Simulation summary

Ca3In4O9 (space group Cmm2) by r²SCAN with the gap of HSE06, with independent particles => film extinction coefficient at 193 nm 0.43, film RI at 193 nm 1.91
Sb4TeSe2 (space group R-3m) by r²SCAN+D4, with independent particles => film extinction coefficient at 193 nm 1.66, film RI at 193 nm 0.98
ZrTa5C6 (space group C2/m) by r²SCAN, with independent particles => film extinction coefficient at 193 nm 2.14, film RI at 193 nm 2.12
Al9CrO12(BO3)2 (space group P1) by r²SCAN+U with the gap of HSE06, with independent particles => film extinction coefficient at 193 nm 0.00, film RI at 193 nm 1.78
Gd2MoO6 (space group C2/c) by r²SCAN+U with the gap of HSE06, with independent particles => film extinction coefficient at 193 nm 0.76, film RI at 193 nm 2.33
Na2Mn3O7 (space group P-1) by r²SCAN+U with the gap of HSE06, with independent particles => film extinction coefficient at 193 nm 1.41, film RI at 193 nm 1.89
BaMnTeO6 (space group P312) by r²SCAN+U with the gap of HSE06, with independent particles => film extinction coefficient at 193 nm 0.88, film RI at 193 nm 2.23
Sr3Ca3Ru4O14 (space group P1) by r²SCAN, with independent particles => film extinction coefficient at 193 nm 1.17, film RI at 193 nm 2.05, thickness for OD 3 at 193 nm 90 nm
Ba3MgRe2O9 (space group P-3m1) by r²SCAN with the gap of HSE06, with independent particles => film extinction coefficient at 193 nm 0.69, film RI at 193 nm 1.50
Ho2Ta2C3 (space group C2/m) by r²SCAN, with independent particles => film extinction coefficient at 193 nm 1.69, film RI at 193 nm 2.03, thickness for OD 3 at 193 nm 63 nm
half-Heusler MgNiSb (space group F-43m) by r²SCAN+rVV10, with independent particles => film extinction coefficient at 193 nm 2.64, film RI at 193 nm 1.47
Ba3Bi5 (space group Fdd2) by r²SCAN+rVV10, with independent particles => film extinction coefficient at 193 nm 1.83, film RI at 193 nm 1.02, thickness for OD 3 at 193 nm 62 nm
GaSn2Bi (space group Fm-3m) by r²SCAN+rVV10, with independent particles => film extinction coefficient at 193 nm 2.06, film RI at 193 nm 0.32
cubic rubidium manganese fluoride by r²SCAN+rVV10 with the gap of HSE06, with independent particles => film extinction coefficient at 193 nm 0.03, film RI at 193 nm 1.70
RuSbO4 (space group I4_1md) by r²SCAN with the gap of HSE06, with independent particles => film extinction coefficient at 193 nm 0.78, film RI at 193 nm 2.33, thickness for OD 3 at 193 nm 133 nm
Hf3SnO8 (space group P2) by r²SCAN with the gap of HSE06, with independent particles => film extinction coefficient at 193 nm 0.21, film RI at 193 nm 2.58
La3ZnO (space group Cmcm) by r²SCAN+rVV10, with independent particles => film extinction coefficient at 193 nm 1.39, film RI at 193 nm 1.22
TiW7 (space group Im-3m) by r²SCAN, with independent particles => film extinction coefficient at 193 nm 3.57, film RI at 193 nm 1.40, thickness for OD 3 at 193 nm 30 nm
pyrite-type nickel diarsenide by r²SCAN, with independent particles => film extinction coefficient at 193 nm 1.97, film RI at 193 nm 1.17
Mn4Ta2O9 (space group P-3c1) by r²SCAN+U with the gap of HSE06, with independent particles => film extinction coefficient at 193 nm 0.63, film RI at 193 nm 2.44
CuZn2GaSe4 (space group I-4) by r²SCAN with the gap of HSE06, with independent particles => film extinction coefficient at 193 nm 1.75, film RI at 193 nm 2.98
Heusler YAu2In (space group Fm-3m) by r²SCAN, with independent particles => film extinction coefficient at 193 nm 1.76, film RI at 193 nm 1.46, thickness for OD 3 at 193 nm 62 nm
aluminum antimonide (space group P6_3/mmc) by r²SCAN+rVV10, with independent particles => film extinction coefficient at 193 nm 2.49, film RI at 193 nm 0.57
Ti4CN2 (space group Cmcm) by r²SCAN, with independent particles => film extinction coefficient at 193 nm 2.11, film RI at 193 nm 1.97, thickness for OD 3 at 193 nm 50 nm
CuNiMnO4 (space group P4_122) by r²SCAN+U with the gap of HSE06, with independent particles => film extinction coefficient at 193 nm 1.41, film RI at 193 nm 1.99
BeSnSb2 (space group I-42d) by r²SCAN+rVV10 with the gap of HSE06, with independent particles => film extinction coefficient at 193 nm 2.46, film RI at 193 nm 1.10, thickness for OD 3 at 193 nm 45 nm
TiCrIr2B2 (space group P-62m) by r²SCAN, with independent particles => film extinction coefficient at 193 nm 2.25, film RI at 193 nm 1.55, thickness for OD 3 at 193 nm 48 nm
CuS2 (space group Pa-3) by r²SCAN, with independent particles => film extinction coefficient at 193 nm 1.26, film RI at 193 nm 2.61
LaIrIn2 (space group Cmcm) by r²SCAN, with independent particles => film extinction coefficient at 193 nm 2.00, film RI at 193 nm 1.39
MgZr2Cd (space group P4mm) by r²SCAN, with independent particles => film extinction coefficient at 193 nm 1.83, film RI at 193 nm 0.87, thickness for OD 3 at 193 nm 63 nm
Ba3RhZn2 (space group Cmcm) by r²SCAN, with independent particles => film extinction coefficient at 193 nm 1.19, film RI at 193 nm 0.97
Hf3IrCu2 (space group P-3m1) by r²SCAN, with independent particles => film extinction coefficient at 193 nm 2.51, film RI at 193 nm 1.96, thickness for OD 3 at 193 nm 42 nm